Calculated properties

## amorphous Al2O3 between TaN(001) electrodes with 4.8 more O per nm², added O atom (bonded to 4 Ta at 2.02 to 2.05 Å; 3.3 Å into the electrode from the electrode's outer plane) at interstitial O (3.3 Å into the electrode from the electrode's outer plane) in a stack
r2SCAN ΔSCF results
remark: atoms' shifts narrowly missed their lab check; one small model of the interface; the stack has a lower, rebuilt form; includes a wider rearrangement of the stack
O 1s core-electron binding energy (CEBE) from the Fermi level, with one-line calibration to experiment: 531.26 eV